First-principles data

We ran r2SCAN+rVV10 on the reaction BCl3 → BCl2* + Cl* (dissociative adsorption) on bare β-Si3N4(0001) (simulation cell of area 1.50 nm²) and found that its zero-point correction to the adsorption energy of the unreacted molecule is 0.04 eV and its zero-point correction to the energy of reaction, from isolated reactants to the product is 0.07 eV.
We ran r2SCAN+rVV10 on the reaction La-O-H* + ZnEt2 → La-O-ZnEt* + C2H6 (next cycle's ligand exchange; following O-H* + LaCp3 → O-La(C5H5)2* + CpH and then O-La(C5H5)2* + H2O → O-La(C5H5)(OH)* + CpH and then O-La(C5H5)(OH)* + H2O → O-La(OH)2* + CpH; the grafted La is bonded to two O and two OH of the surface) on α-cristobalite SiO2(101) with 4.9 single silanols per nm² (1.63 nm² cell) (remark: includes a rearrangement of the surface; other bonds change too; the starting surface has a lower form) and found that its zero-point correction to the adsorption energy of the unreacted molecule is 0.07 eV.
We ran r2SCAN+rVV10 on the etch step Cl(g) → Cl (on its neighbour Si), with none of the surface's bonds parted (the first reaction of Cl• near the Si-Si back bond of (*Si)2(*SiCl)SiCl; doped with As; As in place of a subsurface Si, two bonds from the site) on Si(100)-(2×1), with one Cl on each dimer atom (1.18 nm² cell) (remark: without the halogen atom's spin-orbit coupling) and found that its ΔZPE of adsorption before reaction is 0.01 eV.
We ran r2SCAN+rVV10 on the ligand transfer F* + CH3OH → OCH3* + HF, which hands OCH3 to a top Li atom (originally bonded to 5 F) on LiF(100) slab (cell area 1.18 nm²) and found that its ΔZPE of adsorption before reaction is 0.02 eV and its ΔE_ZPE for the reaction, from isolated reactants to isolated products is -0.10 eV.